MgFe2 in Fd-3m, neutral iron on the magnesium site, supercell size: 24 atoms
functional: r²SCAN
average outward displacement of the defect's nearest neighbors: -0.044 angstrom
maximum change in position of a host atom: 0.059 angstrom

Ba2AgCu in R3m
functional: DFT-LDA
density of states within about 0.4 eV of the Fermi energy: 0.633 states/eV per atom

In8P6AsSb in Amm2
functional: r²SCAN
unit cell dimension a: 8.507 angstrom
unit-cell parameter b: 8.508 angstrom
unit-cell edge length c: 12.01 angstrom

MgBi2O4 in C2/m, (010) surface, 5.0 Å film
functional: GGA-PBEsol
ionization potential: 4.99 eV

GaBPSb in Cm, selenium substituting for phosphorus (next to 1 B), 1/6 substitution
functional: DFT-LDA
density of states within about 0.4 eV of the Fermi energy: 0.178 states/eV per atom

In2Ga2AlAs5 in I-4m2, (100) facet, 4.1-Å-thick slab
functional: GGA-PBEsol
ionization potential: 5.17 eV

Ir4CoAl5 in P4/mmm
functional: PET-OMat-S (machine-learned potential)
elastic stiffness constant C44: 126.3 GPa
Poisson's ratio (Hill): 0.275
speed of sound (longitudinal, polycrystalline): 5.548 km/s
isotropic aggregate V_S: 3.092 km/s
elastic-constant Debye temperature T_D: 432.6 K

Ag2Zn8Ga in C2/m, (001) facet, 6.3-Å-thick slab
functional: r2SCAN+rVV10
remark: doubtful
density of states within about 0.2 eV of the Fermi energy: 0.248 states/eV per atom

AuPS2, neutral S-on-P antisite in a sheet, 32-atom cell
functional: DFT-LDA
remark: doubtful
work function φ: 5.31 eV

Nb2W2S7Te in P1, neutral niobium vacancy defect (4-fold site), supercell size: 24 atoms
functional: MVS
density of states within about 0.4 eV of the Fermi energy: 0.337 states/eV per atom

RhNi4 in I4/m, (101) facet, 9.0-Å-thick slab
functional: r2SCAN+rVV10
net magnetic moment μ: 0.86 μ_B/atom

Ba3PdO4 in I4/mmm
functional: mBJ
strong-absorption edge at α = 10 × 10⁴ cm⁻¹: 3.853 eV
reflectance R at λ = 589 nm: 15.03 %
n(589 nm): 2.266
extinction coefficient at 589 nm: 0.000
n(193 nm): 1.865
extinction coefficient at 193 nm: 0.729

Ag5F4Br in I4/m, (100) facet, 3.9-Å-thick slab
functional: r²SCAN
surface energy γ: 0.43 J/m²

Ruddlesden-Popper distrontium titanate, cerium substituting for titanium, 1/5 substitution
functional: PET-OMat-S (machine-learned potential)
substitution energy E_sub: 1.23 eV

CeC2, (110) film, about 10 Å thick, with La for the outermost Ce
functional: vdW-DF2
density of states within about 0.2 eV of the Fermi energy: 1.066 states/eV per atom

Hf3TiC3N in Amm2
functional: TPSS
density of states within about 0.4 eV of the Fermi energy: 0.203 states/eV per atom

CaCdI4 in C2/m, isolated sheet, 1L nanosheet
functional: HSEsol
theoretical minimum direct energy gap: 3.562 eV
reciprocal of the direction-averaged inverse hole effective mass: 0.814 m_e

Fe5Ga3 in Cmmm, ruthenium substituting for iron (site 1 of 3), 10% Ru doping
functional: PBEsol+DMFT
largest long-lived d-shell local moment in the paramagnetic state: 1.971 μ_B
largest instantaneous d-electron local moment: 2.425 μ_B

K2Rb2CdP2 in R3m
functional: PET-OMat-S (machine-learned potential)
isotropic shear modulus μ (Hill approximation): 6.62 GPa
E_VRH: 17.26 GPa
highest zone-center phonon frequency of the computed cell: 324.6 cm-1
enthalpy of mixing ΔH_mix from the R-3m end members Rb4CdP2 and K4CdP2: 6.691 meV atom⁻¹
Poisson's ratio (Hill): 0.304
speed of sound (longitudinal, polycrystalline): 3.032 km/s

Yb3Co in Pnma, (100) facet, 7.1-Å-thick slab
functional: HSE
theoretical band-gap energy: 0.00 eV

TiPt2Al in P4/mmm, neutral aluminum vacancy defect, supercell size: 32 atoms
functional: DFT-LDA
density of states within about 0.4 eV of the Fermi energy: 0.660 states/eV per atom

CuBO2 in I-42d
functional: HSE
theoretical band-gap energy: 2.89 eV

Mg16PSe15 in Imm2
functional: r²SCAN
theoretical widest DOS gap near the Fermi level E_F: 2.082 eV
theoretical energy gap between occupied and unoccupied states: 0.951 eV

Y2Ni12P7 in P-6, sulfur substituting for phosphorus (3-fold site), 1/14 substitution
functional: GAM
density of states within about 0.4 eV of the Fermi energy: 0.569 states/eV per atom